compound & symmetry & system & theory & remark & result \\
\hline
dissociation of adsorbed CH into C* and H* on Pt(111) & - & - & harmonic transition-state theory on rev-vdW-DF2 & this method missed its lab check on barriers & log10 of the forward rate constant in s⁻¹ (200 °C) 1.6; log10 of the forward rate constant in s⁻¹ (300 °C) 3.6; log10 of the forward rate constant in s⁻¹ (400 °C) 5.1; log10 of the backward rate constant in s⁻¹ (300 °C, per site at unit coverages) 6.4 \\
SiH$_2$F$_2$ on Si-terminated hexagonal MoSi$_2$(10$\bar{1}$1) & - & - & detailed balance with unit sticking on r2SCAN+rVV10//rev-vdW-DF2 & the same calculation in rev-vdW-DF2 missed its lab check on binding energies & log10 of the desorption rate constant in s⁻¹ (200 °C) 12.7; log10 of the desorption rate constant in s⁻¹ (300 °C) 13.0; log10 of the desorption rate constant in s⁻¹ (400 °C) 13.2 \\
AlH$_2$(acac) on NiAl(110) terminated by both Al and Ni & - & acac: acetylacetonate & RPBE//rev-vdW-DF2 & the same calculation in rev-vdW-DF2 missed its lab check on binding energies & harmonic free energy of adsorption at 10 Pa (200 °C) 0.33 eV; harmonic free energy of adsorption at 10 Pa (300 °C) 0.61 eV; harmonic free energy of adsorption at 10 Pa (400 °C) 0.89 eV \\
an isolated pair of neutral Y and Sb atoms & - & lowest electronic state found, relative to the separate atoms & scalar-relativistic r2SCAN & not checked against measurements & interaction energy (2.2 Å apart) -0.399 eV; interaction energy (2.4 Å apart) -1.979 eV \\
reaction Me-amd* → CH3NC(CH3)NCH2* + H* on Al-terminated RuAl(100) & - & Me-amd: N,N'-dimethylacetamidinate & harmonic transition-state theory on optB88-vdW//rev-vdW-DF2 & the same calculation in rev-vdW-DF2 missed its lab check on barriers & log10 of the forward rate constant in s⁻¹ (200 °C) -3.7; log10 of the forward rate constant in s⁻¹ (300 °C) -0.9; log10 of the forward rate constant in s⁻¹ (400 °C) 1.1; log10 of the backward rate constant in s⁻¹ (300 °C, per site at unit coverages) 1.6 \\
diamond cubic elemental silicon & - & $\mathrm{H_{i}}$-$\mathrm{Pt_{Si}}$ pair, charge 0, Cs symmetry, local vibrational mode: the 3rd highest of 3, a bend or wag of H across its bond to Pt & RPBE at r2SCAN's lattice & - & harmonic wavenumber (64-site cell, one k-point) 548 cm-1 \\
orthorhombic titanium disilicide & Cmcm & $\mathrm{v_{Ti}}$ center & r2SCAN & not checked against measurements; a lower path may exist & migration volume (along a) 6.5 Å³; Vineyard attempt frequency (along a) 970 THz; magnitude of the saddle's imaginary frequency (along a) 2.2 THz \\
gallium zinc oxide (amorphous, 1 Ga per 5 Zn) & - & Zn atom (bonded to 3 O; 3.86 Å from the defect) at an O vacancy holding one H (charge -1; as H on metal; the missing O was bonded to 4 Zn; nearest metals Zn at 1.7 Å, Zn at 2.1 Å, Zn at 2.2 Å, Zn at 2.7 Å and Ga at 3.1 Å) & r2SCAN & such values missed their lab check; a learned potential made the glass; it may ionize in a larger cell; metals trap two of the electrons, and in HSE06 such forms are almost never as stable as charge +1 & quadrupole coupling C_Q of ⁶⁷Zn 45.3 MHz; field-gradient asymmetry η 0.87 \\
initially bare Cu(111), after adsorbing 18.2 Cl per nm² & - & 0.66 nm² cell & r2SCAN+rVV10 & a rebuilt layer, which a real surface needn't reach; r2SCAN+rVV10's magnetism here may be an artefact & mean Bader charge before the modification (surface Cu bonded to 2 Cl of the added atoms) -0.03 e; mean Bader charge after the modification (surface Cu bonded to 2 Cl of the added atoms) 0.39 e; mean length of the intact back bonds to Cu before the modification (surface Cu bonded to 2 Cl of the added atoms) 2.511 Å; mean length of the intact back bonds to Cu after the modification (surface Cu bonded to 2 Cl of the added atoms) 2.565 Å \\
F/a-Al$_2$O$_3$ at 7.2 F atoms nm⁻² & - & Cl atom (bonded to H, and to Al of the surface; donating an H bond to F) of intact adsorbed HCl, θ = 0.90 nm⁻² & r2SCAN on r2SCAN+rVV10 geometries & one small patch, and a learned potential made the glass; the surface is metastable, as it has a lower form; a bond of the surface opens & Bader charge of Cl (ground state) -0.51 e; Bader charge of Cl (with the core hole, counting its charge) 0.16 e; adsorbate's gain of Bader electrons with the core hole (which overstates the charge transfer) 0.17 \\
tetragonal-phase ZrO$_2$ with space group P42/nmc & - & on a (111) polar-phase template at +1% epitaxial strain, each phase in its own minimum-energy orientation & LDA & the same calculation in r2SCAN+rVV10 missed its lab check & mean static permittivity (at fixed strain) 43.4; static permittivity normal to the film (at fixed strain, with its fourfold axis at about 55° to the film's normal) 35.8; lowest principal static permittivity (at fixed strain) 19.5; middle principal static permittivity (at fixed strain) 47.7; highest principal static permittivity (at fixed strain) 63.0 \\
amorphous MoO$_3$ slab with a surface OH density of 4.1 per nm², modeling the native oxide on molybdenum & - & reaction O-H* + HfCp2Cl2 → O-Hf(C5H5)Cl2* + CpH (HfCp2Cl2 = dichlorobis(cyclopentadienyl)hafnium), 1.46 nm² supercell & optB88-vdW//r2SCAN+rVV10 & r2SCAN+rVV10 missed its lab check on barriers; from a constrained structure, not a true saddle; one patch of a glass that a learned potential made & activation barrier (from the adsorbed state) 0.99 eV; transition-state energy (relative to the separated reactants) -0.18 eV \\